{"formula": "rhodium(III) sulfide (Rh2S3)", "sg": "R-3c, No. 167", "xc": "r²SCAN", "4d-projected electron count per Rh site in the occupied bands": 7.8, "Rh 4d-band center vs. VBM (occupied states) [eV]": -2.93, "3p-projected electron count per S site in the occupied bands": 4.4, "S 3p-band center vs. VBM (occupied states) [eV]": -4.04}
{"formula": "K2AuTlO", "sg": "P21/m, No. 11", "xc": "r2SCAN+rVV10", "6p-projected electron count per Tl site in the occupied bands": 1.3, "Tl 6p-band center vs. VBM (occupied states) [eV]": -3.15, "2p-projected electron count per O site in the occupied bands": 5.1, "O 2p-band center vs. VBM (occupied states) [eV]": -2.03}
{"formula": "SrLaPd10", "sg": "Pmmm, No. 47", "xc": "r²SCAN", "5d-projected electron count per La site in the occupied bands": 1.8, "centre of gravity of the occupied La 5d states with respect to the Fermi energy [eV]": -2.70, "4f-projected electron count per La site in the occupied bands": 0.2, "centre of gravity of the occupied La 4f states with respect to the Fermi energy [eV]": -2.04, "4d-projected electron count per Pd site in the occupied bands": 9.3, "centre of gravity of the occupied Pd 4d states with respect to the Fermi energy [eV]": -2.55}
{"formula": "Sr2EuAmO6", "sg": "P21/c, No. 14", "xc": "r²SCAN", "5f-projected electron count per Am site in the occupied bands": 5.8, "Am 5f-band center vs. VBM (occupied states) [eV]": -1.36, "2p-projected electron count per O site in the occupied bands": 4.9, "O 2p-band center vs. VBM (occupied states) [eV]": -2.43}
{"formula": "TlAsOF4", "sg": "P21/c, No. 14", "xc": "r²SCAN", "4p-projected electron count per As site in the occupied bands": 1.0, "As 4p-band center vs. VBM (occupied states) [eV]": -5.71, "2p-projected electron count per O site in the occupied bands": 4.9, "O 2p-band center vs. VBM (occupied states) [eV]": -2.12, "2p-projected electron count per F site in the occupied bands": 5.5, "F 2p-band center vs. VBM (occupied states) [eV]": -3.25}
{"formula": "CsGdCdS3", "sg": "Cmcm, No. 63", "xc": "r2SCAN+rVV10", "5p-projected electron count per Cs site in the occupied bands": 6.0, "Cs 5p-band center vs. VBM (occupied states) [eV]": -7.47, "5d-projected electron count per Gd site in the occupied bands": 1.8, "4f-projected electron count per Gd site in the occupied bands": 7.1, "Gd 4f-band center vs. VBM (occupied states) [eV]": -3.93, "4d-projected electron count per Cd site in the occupied bands": 10}
{"formula": "Sc2ZrGa", "sg": "P4/mmm", "xc": "r²SCAN", "3d-projected electron count per Sc site in the occupied bands": 1.8, "centre of gravity of the occupied Sc 3d states with respect to the Fermi energy [eV]": -1.35, "4d-projected electron count per Zr site in the occupied bands": 3.2, "centre of gravity of the occupied Zr 4d states with respect to the Fermi energy [eV]": -1.49, "4s-projected electron count per Ga site in the occupied bands": 1.2, "centre of gravity of the occupied Ga 4s states with respect to the Fermi energy [eV]": -6.62}
{"formula": "TaVIrPt", "sg": "Pmmm, No. 47", "xc": "r²SCAN", "5d-projected electron count per Pt site in the occupied bands": 8.8, "centre of gravity of the occupied Pt 5d states with respect to the Fermi energy [eV]": -4.49}
{"formula": "CsRbTc2O8", "sg": "R-3m, No. 166", "xc": "r²SCAN", "2p-projected electron count per O site in the occupied bands": 4.7, "O 2p-band center vs. VBM (occupied states) [eV]": -1.46}
{"formula": "CoRuGa2", "sg": "P4/mmm", "xc": "r²SCAN", "3d-projected electron count per Co site in the occupied bands": 8.0, "centre of gravity of the occupied Co 3d states with respect to the Fermi energy [eV]": -1.50, "4d-projected electron count per Ru site in the occupied bands": 7.6, "centre of gravity of the occupied Ru 4d states with respect to the Fermi energy [eV]": -2.41, "4s-projected electron count per Ga site in the occupied bands": 1.0, "centre of gravity of the occupied Ga 4s states with respect to the Fermi energy [eV]": -7.65}
{"formula": "Sc(SO4)(OH)", "sg": "C2/c, No. 15", "xc": "r²SCAN", "3d-projected electron count per Sc site in the occupied bands": 1.1, "Sc 3d-band center vs. VBM (occupied states) [eV]": -3.25, "1s-projected electron count per H site in the occupied bands": 0.3, "H 1s-band center vs. VBM (occupied states) [eV]": -4.81, "3p-projected electron count per S site in the occupied bands": 1.2, "S 3p-band center vs. VBM (occupied states) [eV]": -6.30}
{"formula": "La6CoRhPt2", "sg": "R3, No. 146", "xc": "r²SCAN", "4d-projected electron count per Rh site in the occupied bands": 8.4, "centre of gravity of the occupied Rh 4d states with respect to the Fermi energy [eV]": -2.54, "5d-projected electron count per Pt site in the occupied bands": 8.9, "centre of gravity of the occupied Pt 5d states with respect to the Fermi energy [eV]": -3.90}
{"formula": "MnZrNbO6", "sg": "P42nm", "xc": "r2SCAN+U", "2p-projected electron count per O site in the occupied bands": 4.9, "O 2p-band center vs. VBM (occupied states) [eV]": -3.35}
{"formula": "MgNi6Al8", "sg": "R-3, No. 148", "xc": "r²SCAN", "3d-projected electron count per Ni site in the occupied bands": 9.0, "centre of gravity of the occupied Ni 3d states with respect to the Fermi energy [eV]": -2.20, "3p-projected electron count per Al site in the occupied bands": 2.3, "centre of gravity of the occupied Al 3p states with respect to the Fermi energy [eV]": -3.58}
{"formula": "La8Ni2Rh", "sg": "C2/m", "xc": "r²SCAN", "5d-projected electron count per La site in the occupied bands": 2.2, "centre of gravity of the occupied La 5d states with respect to the Fermi energy [eV]": -1.36, "4f-projected electron count per La site in the occupied bands": 0.1, "centre of gravity of the occupied La 4f states with respect to the Fermi energy [eV]": -1.40, "4d-projected electron count per Rh site in the occupied bands": 8.3, "centre of gravity of the occupied Rh 4d states with respect to the Fermi energy [eV]": -2.94}
{"formula": "FePd8Ga2", "sg": "C2/m", "xc": "r²SCAN", "4p-projected electron count per Ga site in the occupied bands": 2.0, "centre of gravity of the occupied Ga 4p states with respect to the Fermi energy [eV]": -3.95}
{"formula": "Hf2RhAl3", "sg": "R-3m, No. 166", "xc": "r²SCAN", "5d-projected electron count per Hf site in the occupied bands": 3.0, "centre of gravity of the occupied Hf 5d states with respect to the Fermi energy [eV]": -1.92, "4d-projected electron count per Rh site in the occupied bands": 8.4, "centre of gravity of the occupied Rh 4d states with respect to the Fermi energy [eV]": -3.03, "3p-projected electron count per Al site in the occupied bands": 2.3, "centre of gravity of the occupied Al 3p states with respect to the Fermi energy [eV]": -3.49}
{"formula": "YHfZr2N4", "sg": "R3m, No. 160", "xc": "r²SCAN", "4d-projected electron count per Y site in the occupied bands": 1.7, "centre of gravity of the occupied Y 4d states with respect to the Fermi energy [eV]": -4.02, "5d-projected electron count per Hf site in the occupied bands": 2.2, "centre of gravity of the occupied Hf 5d states with respect to the Fermi energy [eV]": -4.71, "4d-projected electron count per Zr site in the occupied bands": 2.4, "centre of gravity of the occupied Zr 4d states with respect to the Fermi energy [eV]": -4.20}
{"formula": "rubidium guanidinate (CH4N3Rb)", "sg": "Pnma, No. 62", "xc": "r2SCAN+rVV10", "4p-projected electron count per Rb site in the occupied bands": 6.0, "Rb 4p-band center vs. VBM (occupied states) [eV]": -10.32, "2p-projected electron count per C site in the occupied bands": 1.8, "C 2p-band center vs. VBM (occupied states) [eV]": -5.84, "2p-projected electron count per N site in the occupied bands": 4.2, "N 2p-band center vs. VBM (occupied states) [eV]": -3.85}
{"formula": "C12H28N12O2", "sg": "P-1", "xc": "r2SCAN+rVV10", "2p-projected electron count per N site in the occupied bands": 3.2, "N 2p-band center vs. VBM (occupied states) [eV]": -4.09}
{"formula": "Pb3TiO6", "sg": "Cmc21, No. 36", "xc": "r²SCAN", "6s-projected electron count per Pb site in the occupied bands": 1.5, "Pb 6s-band center vs. VBM (occupied states) [eV]": -5.97, "6p-projected electron count per Pb site in the occupied bands": 0.9, "Pb 6p-band center vs. VBM (occupied states) [eV]": -3.29, "3d-projected electron count per Ti site in the occupied bands": 2.1, "Ti 3d-band center vs. VBM (occupied states) [eV]": -2.82}
{"formula": "ScZr2Ir4Zn", "sg": "R-3m, No. 166", "xc": "r²SCAN", "3d-projected electron count per Sc site in the occupied bands": 1.8, "centre of gravity of the occupied Sc 3d states with respect to the Fermi energy [eV]": -3.46, "4d-projected electron count per Zr site in the occupied bands": 3.0, "centre of gravity of the occupied Zr 4d states with respect to the Fermi energy [eV]": -3.68, "5d-projected electron count per Ir site in the occupied bands": 8.1, "centre of gravity of the occupied Ir 5d states with respect to the Fermi energy [eV]": -3.41}
{"formula": "gadolinium aluminum borate (GdAl3(BO3)4)", "sg": "C2, No. 5", "xc": "r²SCAN", "2p-projected electron count per B site in the occupied bands": 1.0, "B 2p-band center vs. VBM (occupied states) [eV]": -4.73, "2p-projected electron count per O site in the occupied bands": 5.0, "O 2p-band center vs. VBM (occupied states) [eV]": -2.99}
{"formula": "Cu2AuIn4", "sg": "R-3m", "xc": "r²SCAN", "5p-projected electron count per In site in the occupied bands": 2.1, "centre of gravity of the occupied In 5p states with respect to the Fermi energy [eV]": -3.34}